substitutional S on the Ni site at the Σ7(321)[-111] symmetric tilt grain boundary in CsCl-type NiAl, 1.09 at/nm² of solute by PBEsol (remark: not checked against measurements) -> ΔE_seg, most stable site, referenced to the like site in bulk NiAl (negative for binding) -1.44 eV